Calculations on cubic Ti<sub>6</sub>Ga<sub>2</sub>BC (space group Fm-3m) with MS2 yield a N(E) within ~0.4 eV of E<sub>F</sub> of 0.602 states/eV per atom. Calculations on La2Ni3Ge (space group P-6m2) (+1% biaxial strain in the (0001) plane) with HISS+SOC yield a calculated bandgap energy of 0.00 eV.